First-principles data

crystal  space group  system  method  remark  electron effective mass m* [m_0]
Mg4H2O5  P-3m1  sheet, layer count 1  PBE+D3(BJ)  -  0.85
ScGaYAlN4  Pm  -  r²SCAN  -  0.32
LaBiScAlO6  R3  -  PBEsol  -  0.50
WMoSe3Te  Pmn2_1  sheet, 2 layers thick  PBE+D3(BJ)  doubtful  0.56
Rb2CdHgF6  Fm-3m  -  WC  -  0.41
K2Al2ZrO6  R-3m  -  PBEsol  -  0.46
Sn2GeSiO8  C2  -  PBEsol  -  0.46
YInGa2O6  R3  -  PBE  -  0.28
W2MoTe3SSe2  -  sheet  WC  -  0.45
yttrium trichloride  C2/m  -  PBE+D3(BJ)  doubtful  1.25
Li4ZnCdCl8  F-43m  -  SCAN  -  0.43
AsP2N5  Cm  -  PBEsol  -  0.81
Ge2NBr  Pmn2_1  sheet, layer count 1  LDA  doubtful  0.29
Al2Ga2PSb3  Amm2  -  LDA  doubtful: the gap is so narrow that the bands may be inverted  0.14
Y2Sc3AlN6  Cm  -  PBE  -  0.23
Sn4Se5S3  Cm  -  r²SCAN+D3(BJ)-ATM  doubtful  0.45